Simulation summary

With ωB97X-D3(BJ), we obtain for the transition state of the gas-phase reaction Si(CH3)2(N(CH3)2)2 + SiF(OSiH3)3 → SiF(CH3)2(N(CH3)2) + Si(OSiH3)3(N(CH3)2) (singlet path; second reactant: a molecular model of a fluoride; surface modeled: silica) a Si-N distance (breaking bond) of 2.31 Å, a Mayer bond order of the breaking Si–N bond of 0.35, a Si-F distance (breaking bond) of 2.47 Å, a Mayer bond order of the breaking Si–F bond of 0.09, a forming Si–F bond length of 1.72 Å and a Mayer's bond order for the nascent silicon-fluorine bond of 0.77.